Computed values

Compound; Space group; Case; Functional; Remark; Highest zone-center phonon frequency [cm⁻¹]
ordered Hg0.4Zn0.6S0.2Te0.8; #160; -; DFT-PBEsol; without LO-TO splitting; 300
ordered NbAs0.25P0.75; #25; -4.5% biaxial strain in the (001) plane, other dimensions held; DFT-r2SCAN; without LO-TO splitting; 427
Zn2Ni2NbTi; #164; at 5 GPa; DFT-HSE06; without LO-TO splitting; 324
gamma′-Co4N; -; +2.4% biaxial strain in the (001) plane, other dimensions held; SevenNet-l3i5 (machine-learned potential); without LO-TO splitting; 410
InAuTi; #216; -; DFT-PBEsol; without LO-TO splitting; 200
ilmenite-type NiMnO3; #148; -; DFT-r2SCAN; without LO-TO splitting; 665
sudovikovite (PtSe2); -; +0.5% uniaxial strain along [11-20]; vdW-DF2; without LO-TO splitting; 197
TiZrSnC; P-6m2; -; PET-OMAD-S (machine-learned potential); without LO-TO splitting; 592
SnCd2S2Te; #156; on the lattice of Pb2SnS2Te; DFT-PBEsol; without LO-TO splitting; 229
PbSnCd2PSb3; #1; -; DFT-PBEsol; without LO-TO splitting; 296
ZrTiSe4; P2/m; -; optB88-vdW; without LO-TO splitting; 268
SnInNb; #63; -; DFT-r2SCAN; without LO-TO splitting; 217
HgK2Rb2P2; #166; -; PET-MAD-S 1.6+D3(BJ) (machine-learned potential); without LO-TO splitting; 331
KPt2As2; I4/mmm; -; PET-OMat-S (machine-learned potential); without LO-TO splitting; 185
PtAs2; #15; -; DFT-PBEsol; without LO-TO splitting; 290
Si4C3Ge; #121; +1% uniaxial strain along [110]; DFT-PBEsol; without LO-TO splitting; 731
ordered NaAl0.5Ga0.5Te2; #121; -; SevenNet-l3i5+D3(BJ) (machine-learned potential); without LO-TO splitting; 321
InAuSc2; #123; -; PET-MAD-S 1.6 (machine-learned potential); without LO-TO splitting; 206
InMg7; #225; -; PET-OMAD-S (machine-learned potential); without LO-TO splitting; 253
AlGa2Mn3; #65; +4.5% shear strain between [010] and [001]; DFT-r2SCAN; without LO-TO splitting; 332
half-Heusler PtTiGe; -; -1.5% biaxial strain in the (110) plane; DFT-r2SCAN; without LO-TO splitting; 261
ordered Pb2HgSe2.5Te0.5; #164; -; DFT-PBEsol; without LO-TO splitting; 148
Al2SiS; #122; -; DFT-PBEsol; without LO-TO splitting; 465
Cd3Pt4Li; I4/mmm; on the lattice of Cd3Pt4In; DFT-PBEsol; without LO-TO splitting; 326